Simulation summary

lanthanum platinum sulfide (La6PtS5) in C2/m / r2SCAN+rVV10 / barycentre of the filled part of the S 3p band referenced to the Fermi energy -4.46 eV